Q: What does r²SCAN give for VMnB₄ (P6mm)?
A: The density is 5.27 g cm⁻³, the decomposition energy ΔEd (compound minus competing phases) is 33 meV/atom, the cohesive energy Ec is 5.98 eV/atom and the electronic density of states at the Fermi level N(EF) is 0.19 per eV per atom.

Task: estimate the r²SCAN result for Pd2ZrGa (Fm-3m).
Answer: density 9.42 g cm⁻³, cohesive energy Ec 4.93 eV/atom and electronic density of states at the Fermi level N(EF) 0.65 per eV per atom

Task: estimate the r2SCAN+rVV10 result for CsLiTiS₃ (Cmcm).
Answer: density 3.33 g cm⁻³, decomposition energy ΔEd (compound minus competing phases) 13 meV/atom and cohesive energy Ec 4.36 eV/atom

Task: estimate the r2SCAN+U result for AgTiCl₆ (P2₁).
Answer: density 2.33 g cm⁻³ and decomposition energy ΔEd (compound minus competing phases) 32 meV/atom

Task: estimate the r²SCAN result for ScTi₄S₅ (C2).
Answer: density 4.26 g cm⁻³, decomposition energy ΔEd (compound minus competing phases) 65 meV/atom, cohesive energy Ec 5.44 eV/atom and electronic density of states at the Fermi level N(EF) 0.51 per eV per atom

Measurements on TiC (NaCl type, Fm-3m) find a cohesive energy of 7.15 eV per atom. Measurements on TiC (fcc, Fm-3m) find a density of 4.94 g/cm³.
Task: estimate the r²SCAN result for TiC (P6₃/mmc).
Answer: density 4.76 g cm⁻³, decomposition energy ΔEd (compound minus competing phases) 232 meV/atom, cohesive energy Ec 6.90 eV/atom and electronic density of states at the Fermi level N(EF) 0.19 per eV per atom

Measurements on Gd2CdS4 (Th3P4 type, I-43d) find a density of 5.76 g/cm³.
Task: estimate the GGA-PBE result for Gd₂CdS₄ (I4̄2d).
Answer: density 5.17 g cm⁻³, decomposition energy ΔEd (compound minus competing phases) 55 meV/atom and cohesive energy Ec 4.54 eV/atom

Q: What does r²SCAN give for Ca5CdSn3 (P63/mcm)?
A: The density is 4.21 g cm⁻³, the decomposition energy ΔEd (compound minus competing phases) is 67 meV/atom, the cohesive energy Ec is 3.01 eV/atom and the electronic density of states at the Fermi level N(EF) is 0.65 per eV per atom.

Q: What does GGA-PBE give for KAlSe₂ (I4̄2d)?
A: The density is 3.12 g cm⁻³, the decomposition energy ΔEd (compound minus competing phases) is 42 meV/atom and the cohesive energy Ec is 3.50 eV/atom.

Q: What does r²SCAN give for NaTlS₂ (Pna2₁)?
A: The density is 4.27 g cm⁻³, the decomposition energy ΔEd (compound minus competing phases) is -6 meV/atom and the cohesive energy Ec is 2.96 eV/atom.

Task: estimate the r2SCAN+U result for MnNbSbO6 (Cmmm).
Answer: density 5.73 g cm⁻³ and decomposition energy ΔEd (compound minus competing phases) 18 meV/atom

Task: estimate the r2SCAN+rVV10 result for RhSCl (P3m1).
Answer: density 4.93 g cm⁻³, decomposition energy ΔEd (compound minus competing phases) -11 meV/atom and cohesive energy Ec 4.19 eV/atom